compound & case & method & remark & result \\
\hline
the reaction Si3H8* → SiH3SiH2* + SiH3* on Si-terminated Mo3Si(110) precovered with 5.9 I per nm² & 1.35 nm² cell & rev-vdW-DF2 & this method missed its lab check on clean surfaces' barriers; an adsorbed state may be short-lived; the layer rearranges into a higher form than its reference, and a lower one may exist; no saddle, and the path may rise further & energy of the proposed path's top above the separately adsorbed products 1.08 eV \\
the reaction Si3H8* → SiH3SiHSiH3* + H* on Si-terminated NbSi2(10-12) precovered with 6.5 Br per nm² & 1.53 nm² cell & optB88-vdW//rev-vdW-DF2 & the same calculation in rev-vdW-DF2 missed its lab check on clean surfaces' barriers; the surface itself rearranges; the layer rearranges into a higher form than its reference, and a lower one may exist; an adsorbed state may be short-lived; the barrier may be far too high, as the top wasn't joined to the reactant; getting through the layer probably has a higher barrier; no saddle, as the path falls straight to the products & energy of the proposed path's top above the separately adsorbed products 1.00 eV \\
the reaction SiH4* → SiH3* + H* on Mo(110) precovered with 2.3 acac per nm² & 1.75 nm² cell, acac: acetylacetonate & r²SCAN+rVV10//rev-vdW-DF2 & the same calculation in rev-vdW-DF2 missed its lab check on clean surfaces' barriers; the layer has a lower arrangement that the search missed; no saddle, as the path falls straight to the products & energy of the proposed path's top above the separately adsorbed products 0.53 eV; energy of the proposed path's top relative to the gas-phase reactant -2.58 eV \\